* CCl2F2 (Fdd2), at 6 GPa: r2SCAN+D3(BJ)-ATM volume 14.9 Å³/atom
* B$_4$PAs$_2$Sb (No. 25): DFT (r2SCAN) formation energy -0.04 eV/atom
* Sr$_2$Ca$_2$Ru$_4$SiGe$_3$ (No. 107), (001) plane strained biaxially by +1.6%: hybrid DFT (HSE06) density of states within about 0.4 eV of the Fermi level 0.251 states/eV per atom, energy relative to the unstrained cell 6.651 meV/atom, mean in-plane stress, positive in tension 2.968 GPa
* Ag2CdSiSe3Te (Cm), +3% biaxial strain in the (100) plane: DFT (r2SCAN) computed smallest direct gap 0.708 eV
* MgCdHg$_2$Se$_4$ (No. 121), +1.6% uniaxial deformation along [100], cell otherwise fixed: DFT (r2SCAN) energy relative to the unstrained cell 1.406 meV/atom, uniaxial stress, positive in tension 0.976 GPa
* ordered Mg$_{0.5}$Zn$_{0.5}$Hf (No. 99): DFT-PBEsol lowest optical phonon at the zone centre (negative if imaginary) 93.95 cm⁻¹, resistivity from phonons at 300 K (in the basal plane) 42.45 μΩ cm, resistivity from phonons at 300 K (along c) 80.37 μΩ cm, electron-phonon coupling constant λ 0.730, electrons' mean free path at 300 K 3.095 nm
* ZnNi5V4O16 (C2/m): LDA+U (remark: doubtful: it includes the strain energy of another functional's geometry) energy of mixing from Zn3V2O8 and Ni3V2O8 in the Cmce structure 0.867 meV/atom
* ScYN$_2$ (No. 10): DFT (r2SCAN) transverse speed of sound in a polycrystal 5.218 km/s, elastic Debye temperature 727.4 K
* Ca2RhAuN (P4/mmm): DFT-PBEsol phonon-limited resistivity at 300 K 7.4 μΩ cm
* CaScCu$_2$Pb$_2$ (No. 164), +1.5% biaxial strain in (0001), no Poisson relaxation: DFT-PBEsol density of states within about 0.2 eV of the Fermi level 0.479 states/eV per atom, mean in-plane stress, positive in tension 2.419 GPa
* MgPdZn2 (P4/mmm): vdW-DF-cx (remark: without LO-TO splitting) highest zone-center phonon frequency 314 cm-1
* Sc$_4$PdAu$_3$Ag$_4$ (No. 44): HSEsol computed band gap 0.00 eV
* Hf2VMoGa2 (P-4m2): DFT-PBEsol bulk modulus 163 GPa
* In$_5$AlAs$_2$Sb$_4$ (No. 156), (0001) plane strained biaxially by -2%: SCAN+rVV10 volume 30.4 Å³/atom
* CuBiO$_4$ (No. 82): DFT (r2SCAN) mean electron effective mass 0.57 m_e
* Sc$_2$Co$_2$Al (No. 71): DFT-PBEsol formation energy -0.48 eV/atom